{"compound": "ThCu5Sn", "space_group": "No. 62", "method": "r²SCAN+rVV10", "highest plasma frequency of any direction [eV]": 2.45, "difference between the highest and the lowest plasma frequency [eV]": 0.86}
{"compound": "Cs2Co3NbS4", "space_group": "No. 21", "system": "wavelength: 633, thickness: 10", "method": "DFT-r2SCAN", "least plasma energy over polarisations [eV]": 0.00, "ratio of the second-greatest to the greatest of the three principal plasma energies": 0.99, "reflectance at 633 nm [%]": 33, "plasmonic quality −ε1/ε2 at 633 nm": 0.00, "lightness L*": 63, "redness a*": 2}
{"compound": "LiCu3Bi8Te2", "space_group": "No. 160", "method": "r²SCAN+rVV10", "bulk modulus [GPa]": 37}
{"compound": "ZnGa", "space_group": "No. 109", "method": "DFT-r2SCAN", "shear modulus [GPa]": 17, "Young's modulus [GPa]": 48}
{"compound": "Rb3Ba4AgHf2Zr2Nb4O24", "space_group": "No. 35", "method": "DFT-r2SCAN", "bulk modulus [GPa]": 176}
{"compound": "Ca3AgHgN3", "space_group": "I4mm", "method": "r²SCAN+rVV10", "volume [Å³/atom]": 16.9}
{"compound": "Cu2Ge", "space_group": "No. 189", "method": "DFT-r2SCAN", "width of the hyperbolic range of photon energy [eV]": 0.00, "chroma C*": 8, "lightness L*": 88, "redness a*": -2, "yellowness b*": 8, "least plasma energy over polarisations [eV]": 5.63}
{"compound": "ordered Cs0.5Rb1.5SeHI", "space_group": "No. 166", "method": "r²SCAN+rVV10", "change of the mean refractive index with pressure [10⁻³ per GPa]": 49.91, "largest stress-optic coefficient [per TPa]": 31.83, "largest acousto-optic figure of merit for longitudinal sound [10⁻¹⁵ s³/kg]": 68.20, "largest Brillouin figure n⁷p²/ρv [10⁻⁹ m² s/kg]": 349.4}
{"compound": "LiBO2", "space_group": "No. 29", "method": "DFT-r2SCAN", "density [g/cm³]": 2.89, "energy above competing phases [meV/atom]": -25, "cohesive energy [eV/atom]": 5.92, "observed": "LiBO2 (phase not stated): density 2.18 g/cm³ (298 K, monoclinic)"}
{"compound": "PbSn2GeTe4", "space_group": "No. 8", "system": "temperature: 600, bands: hse06, carriers: holes, doping: 19", "method": "perturbation theory (r²SCAN)", "electronic permittivity, as AMSET was given it": 34.4}
{"compound": "Pt2InBi", "space_group": "P-6m2", "method": "r²SCAN+rVV10, with independent particles", "film's extinction coefficient k at 193 nm": 1.89, "film's refractive index n at 193 nm": 1.31}
{"compound": "Ir2Be3", "space_group": "No. 139", "system": "(001)-oriented surface", "method": "DFT-PBEsol", "work function [eV]": 4.00}
{"compound": "Ac2PdHg", "space_group": "No. 38", "method": "DFT-r2SCAN", "calculated band gap [eV]": 0.00}
{"compound": "Hf2Co2SnTe", "space_group": "P-4m2", "method": "DFT-HSE06", "calculated least direct gap [eV]": 1.34}
{"compound": "NdTiNbO6", "space_group": "P3", "method": "DFT-r2SCAN", "volume [Å³/atom]": 13.2}
{"compound": "Li2Ni6IrH9", "space_group": "No. 162", "method": "DFT-r2SCAN", "shear modulus [GPa]": 62, "Young's modulus [GPa]": 164}